First-principles data

Crystal  Space group  System  Functional  Result
delafossite CoO2Pd  R-3m  point defect Bi_Co, 25% Bi-doped  PBEsol  near-Fermi-level density of states (DOS, window half-width ≈ 0.4 eV) 0.536 states/eV per atom
MgZnIn4Si2N8  Amm2  -  LDA  electron effective mass 0.18 m₀
BiNaSr  -  (10-10) thin film, around 7 Å in thickness, indices relative to the ordered structure's axes, outermost Sr exchanged for Ca  HISS+SOC  calculated band gap 0.42 eV
InGa2PAs2  P3m1  Se substituting for P (site 2 of 2), 1 in 8  HSE06  calculated largest gap near EF 0.297 eV; calculated HOMO-LUMO gap 0.000 eV